With r2SCAN with semicore states, we obtain for an O atom (bonded to 1 In, 1 Ga and 2 Zn at 1.86 to 2.18 Å) in underdense amorphous InGaZnO4 of density 5.53 g/cm³ (defect-free, quenched sample 6) (remark: such values missed their lab check; a learned potential made the glass) a ¹⁷O quadrupolar coupling constant C_Q of -2.57 MHz.